Computed values

CaYTl2 (space group Fm-3m, No. 225) by r²SCAN => calculated band-gap energy 0.00 eV
rucklidgeite (PbBi2Te4) (space group R-3m) by optB86b-vdW => ΔH_f -0.28 eV atom⁻¹ [observed: formation enthalpy = -150 kJ/mol]
LiGaSe2 (space group I4/mcm) by HSE06+D3 => calculated band-gap energy 2.41 eV [observed: LiGaSe2 (Pna21): band gap = 3.57 eV]
TlGeBrCl2 (space group Cm, No. 8) by r2SCAN+rVV10 (remark: without LO-TO splitting) => highest-frequency Γ mode without LO–TO splitting 225 1/cm
SrPoO3 (space group Pnma, No. 62) by r²SCAN => ΔH_f -1.95 eV atom⁻¹
Sn3Se2S (space group P2_1/m, No. 11) by vdW-DF-cx => magnetic moment 0.00 μ_B/atom
NaHg2 (space group P6/mmm, No. 191) by r²SCAN => ρ(300 K) 22.8 uOhm cm
CuIn2 (space group P4/mmm, No. 123) by r²SCAN => 300 K resistivity of 8-nm-wide square nanowires calculated with the r²SCAN functional 22.8 uOhm cm
HgCd3S4 (space group C2/m) by r2SCAN+rVV10 => magnetic moment 0.00 μ_B/atom
BaTl2Bi (space group Fm-3m, No. 225) by GGA-PBEsol => ΔH_f -0.40 eV atom⁻¹
SrAg2GeS4 (space group I-42m, No. 121) by r²SCAN => ΔH_f -0.88 eV atom⁻¹
Rb2In5As (space group P4/nmm, No. 129) by r²SCAN => mass density 5.39 g/cm3, E_hull (compound itself excluded from the hull) 46 meV per atom, cohesive energy of the solid 2.36 eV atom⁻¹, DOS at E_F 0.35 per eV per atom
Li14P2O3N6 (space group P-3, No. 147) by HSE => calculated smallest direct band-gap energy E_g,dir 5.34 eV
Li2SO4 (space group P63/m) by r2SCAN+rVV10 => mass density 2.15 g/cm3, E_hull (compound itself excluded from the hull) 37 meV per atom, cohesive energy of the solid 4.57 eV atom⁻¹ [observed: Li2SO4 (monoclinic, P21/c): density = 2.22 g/cm³]
ReAg3P2 (space group P-6m2, No. 187), wavelength: 633, thickness: 10 by GGA-PBEsol => minimum ħω_p over polarizations 3.75 eV, R(633 nm) 47 %, Q_LSP (−ε′/ε″) at 633 nm 0.00, CIE L* 74, CIELAB red–green component -4, yellowness (b*) 8
Tl2Te2Br (space group Amm2, No. 38) by r2SCAN+rVV10 => ΔH_f -0.43 eV atom⁻¹
PbHfF6 (space group Fm-3m, No. 225) by r²SCAN => calculated band-gap energy 6.21 eV
Li2Cd2AlP3 (space group Imm2, No. 44) by r2SCAN, averaged at 300 K => average hole effective mass 0.40 m_e
LaCo3O6 (space group Cmcm, No. 63), temperature: 300 by Boltzmann equation in PET-MAD, on a structure that the potential relaxed and DFT didn't => relative coherence contribution to the lattice thermal conductivity at 300 K (BTE, machine-learned potential) 1 %, four-phonon scattering fraction for heat-carrying phonons at 300 K (BTE, MLIP) 3 %, thermal-conductivity-weighted median phonon mean free path at 300 K from the BTE with a machine-learning interatomic potential 32.0 nm
β-TeO2 by an optimally tuned hybrid (PBE-based, with a spin-orbit correction) => calculated difference between the minimum direct gap and the fundamental gap with the optimally tuned hybrid functional 0.00 eV
MgGa2I8 (space group C2/m) by r2SCAN+rVV10 => calculated band-gap energy 2.14 eV
CrTh2N3 (space group Immm, No. 71) by r²SCAN => ΔH_f -1.61 eV atom⁻¹
Cu3Ga4Al (space group P4/mmm, No. 123) by r2SCAN+rVV10 => ΔH_f -0.10 eV atom⁻¹
Y2SI2 (space group R-3m, No. 166) by r2SCAN+rVV10 => magnetic moment 0.00 μ_B/atom